DFT results

HfZrSeS3O2, 2D slab, biaxial in-plane strain ε = +1%
functional: DFT (LDA)
hole mass (harmonic mean over directions): 0.358 m_e
energy relative to the unstrained cell: 1.611 meV/atom
mean in-plane stress, positive in tension: 1.331 N/m

Sn9Si3O16 (space group No. 21), biaxially strained by +3% in the (001) plane, cell otherwise fixed
functional: DFT (r2SCAN)
remark: doubtful
hole mass (harmonic mean over directions): 3.299 m_e